First-principles data

Calculations on SiGe (Imm2) with GFN1-xTB (tight binding) yield a calculated bandgap of 0.27 eV. As measured, Si0.5Ge0.5 (alloy, amorphous) has an optical gap of 1.45 eV (film, hydrogenated a-Si,Ge:H, about 50 at.% Ge, glow discharge, Tauc plot).